Calculated properties

According to GGA-PBEsol, trigonal ScAuBeS3 (P-3m1, trigonal) (temperature: 300) has a lattice thermal conductivity in its best direction at 300 K by the Boltzmann equation in PBEsol of 9.11 W/(m K), a lattice thermal conductivity in PBEsol at 300 K in the worst direction of 2.81 W/(m K), a ratio of the lattice thermal conductivity in PBEsol at 300 K in the best direction to that in the worst of 3.2, a mean lattice thermal conductivity with one isotope of each element at 300 K by the Boltzmann equation in PBEsol of 7.07 W/(m K), a mean width of the phonons, as a share of their frequency, at 300 K by the Boltzmann equation in PBEsol of 2.3 % and a share of the lattice thermal conductivity that is tunnelling between modes at 300 K by the Boltzmann equation in PBEsol of 2 %.

At the r²SCAN+rVV10 level, 1T-PtSe2 shows a calculated band gap of 0.00 eV. In experiments on PtSe2 (1T, P-3m1), the band gap is 0.62 eV (film, bilayer, scanning tunneling spectroscopy).

According to r²SCAN, trigonal Al2YC2 (P-3m1, trigonal) has a formation energy of -0.14 eV/atom.

According to r²SCAN+rVV10, ZnSnN2 (Pmc21) has a volume of 13.3 Å³/atom.

According to r²SCAN+rVV10, tetragonal HfCsF5 (P4/m, tetragonal) has a formation energy of -3.82 eV/atom.

According to r²SCAN, orthorhombic NiNa2Se2 (Cmc21, orthorhombic) has a density of 4.11 g/cm³, an energy above competing phases of 14 meV/atom and a cohesive energy of 3.25 eV/atom.

According to r²SCAN+rVV10, hexagonal CuLaSi (P-6m2, hexagonal) has a formation energy of -0.66 eV/atom.

At the r²SCAN level, Ba5Sn3 (I4/mcm) shows a density of 4.90 g/cm³, an energy above competing phases of 16 meV/atom, a cohesive energy of 3.27 eV/atom and a states at Fermi level of 0.21 per eV per atom.

According to r²SCAN+D4, cristobalite-like GeSe2 (I-42d, tetragonal) has a formation energy of -0.31 eV/atom. When GeSe2 (phase not stated) is measured, the formation enthalpy is -93.2 kJ/mol (single crystal, 298.15 K, mean of two discrepant calorimetric methods, uncertainty 12 kJ/mol, fluorine combustion).

At the r²SCAN+rVV10 level, hexagonal CuSeCN (P63mc, hexagonal) shows a magnetic moment of 0.00 μB/atom.

At the r²SCAN level, monoclinic LuNaF4 (P21/c, monoclinic) shows a magnetic moment of 0.00 μB/atom.

According to r²SCAN, of the electrons alone, at long wavelengths, rhombohedral LuOCl (R-3m, rhombohedral) has a birefringence of 0.111 and a refractive index of 1.863.